formula & system & functional & remark & result \\
\hline
amorphous Ga-Zn oxide (Ga:Zn = 1:1) & O atom (bonded to 2 Ga and 1 Zn at 1.87 to 1.97 Å), defect-free, quenched sample 5 & LAK on r2SCAN geometries & such values missed their lab check; a learned potential made the glass & C_Q(¹⁷O) 4.91 MHz \\
amorphous In-Ga oxide (In:Ga = 1:5) & O atom (bonded to 1 In and 2 Ga at 1.84 to 2.08 Å), defect-free, quenched sample 3 & LAK on r2SCAN geometries & such values missed their lab check; a learned potential made the glass & C_Q(¹⁷O) 4.23 MHz \\
non-crystalline Ga-Zn oxide of metal composition Ga:Zn = 5:1 & O atom (bonded to 2 Ga and 1 Zn; 3.79 Å from the defect) at an O vacancy with one H 4.0 Å away (charge +1; as H on metal; the missing O was bonded to 3 Ga; the metals nearest to the vacant site are Ga at 1.7 Å, Ga at 2.1 Å, Ga at 2.4 Å, Ga at 3.0 Å and Ga at 3.4 Å) & r²SCAN & such values missed their lab check; a learned potential made the glass; includes a lasting rearrangement of the glass & C_Q(¹⁷O) 5.24 MHz; asymmetry parameter of the nuclear quadrupole interaction 0.56 \\
non-crystalline In-Ga oxide of metal composition In:Ga = 1:1 & O atom (neighbours In at 2.04 Å (which has 5 O), In at 2.07 Å (5 O), In at 2.10 Å (5 O); 2.58 Å from the defect) at an O vacancy (charge +2; the missing O was bonded to 3 In and 1 Ga; nearest metals In at 2.4 Å, In at 2.5 Å, Ga at 2.7 Å, In at 2.7 Å and Ga at 3.2 Å) & LAK on r2SCAN geometries & such values missed their lab check; a learned potential made the glass; the structure isn't a minimum in HSE06 & C_Q(¹⁷O) 5.33 MHz; asymmetry parameter of the nuclear quadrupole interaction 0.19 \\
amorphous In-Ga-Zn oxide (In:Ga:Zn = 1:3:6) & O atom (bonded to 1 In, 1 Ga and 1 Zn at 1.77 to 2.18 Å), defect-free, quenched sample 6 & r2SCAN with semicore states & such values missed their lab check; a learned potential made the glass & C_Q(¹⁷O) 4.79 MHz \\
non-crystalline In-Ga oxide of metal composition In:Ga = 2:1 & O atom (bonded to 4 In; to 4 In and 1 Ga without the defect; 3.65 Å from the defect) at interstitial H (charge +1; as a hydroxyl; nearest metals In at 2.3 Å, In at 2.6 Å, In at 2.7 Å, In at 2.7 Å and Ga at 3.0 Å) & r²SCAN & such values missed their lab check; a learned potential made the glass & C_Q(¹⁷O) 1.74 MHz; asymmetry parameter of the nuclear quadrupole interaction 0.70 \\
amorphous mixed oxide of indium, gallium and zinc in the atomic proportions 1:2:1 & O atom (bonded to 1 In, 1 Ga and 1 Zn; 3.22 Å from the defect) at an O vacancy (charge 0; the missing O was bonded to 1 In, 1 Ga and 1 Zn; nearest metals Ga at 1.7 Å, In at 1.8 Å, Zn at 1.9 Å, Ga at 3.7 Å and In at 4.0 Å) & LAK on r2SCAN geometries & such values missed their lab check; a learned potential made the glass & C_Q(¹⁷O) 3.76 MHz \\
non-crystalline In-Zn oxide of metal composition In:Zn = 1:2 & O atom (bonded to 1 In and 3 Zn; 3.18 Å from the defect) at interstitial H (charge -1; as H on metal; nearest metals In at 1.9 Å, In at 2.0 Å, Zn at 2.8 Å, In at 2.9 Å and Zn at 3.1 Å) & r²SCAN & such values missed their lab check; a learned potential made the glass; usually not the lowest form at this charge & C_Q(¹⁷O) 1.86 MHz; asymmetry parameter of the nuclear quadrupole interaction 0.37 \\
Ga$_{2}$O$_{3}$ in the amorphous phase & O atom (bonded to 3 Ga; 3.43 Å from the defect) at an O vacancy holding two H (charge +2; as one H on metal and a hydroxyl; the missing O was bonded to 3 Ga; nearest metals Ga at 1.9 Å, Ga at 2.3 Å, Ga at 2.5 Å, Ga at 2.7 Å and Ga at 2.9 Å) & LAK on r2SCAN geometries & such values missed their lab check; a learned potential made the glass & C_Q(¹⁷O) 4.92 MHz \\
amorphous mixed oxide of indium, gallium and zinc in the atomic proportions 3:2:1 & O atom (bonded to 3 In and 1 Ga; 2.82 Å from the defect) at interstitial H (charge -1; as H on metal; nearest metals Ga at 1.7 Å, Ga at 1.9 Å, Ga at 2.8 Å, Ga at 2.9 Å and In at 3.3 Å) & HSE06 on r2SCAN geometries & such values missed their lab check; a learned potential made the glass; usually not the lowest form at this charge & C_Q(¹⁷O) 3.18 MHz \\
non-crystalline In-Ga oxide of metal composition In:Ga = 3:1 & O atom (bonded to 2 In and 1 Ga at 1.87 to 2.18 Å), pristine structure from quench run 5 & r2SCAN with semicore states & such values missed their lab check; a learned potential made the glass & C_Q(¹⁷O) 4.78 MHz \\
non-crystalline In-Zn oxide of metal composition In:Zn = 2:1 & O atom (bonded to 4 In; 3.98 Å from the defect) at two interstitial H from a split H2 (charge 0; as one H on metal and a hydroxyl; the metals nearest to either H are Zn at 1.8 Å, In at 2.0 Å, Zn at 2.5 Å, In at 2.6 Å and In at 2.6 Å) & r²SCAN & such values missed their lab check; a learned potential made the glass & C_Q(¹⁷O) -2.14 MHz; asymmetry parameter of the nuclear quadrupole interaction 0.26 \\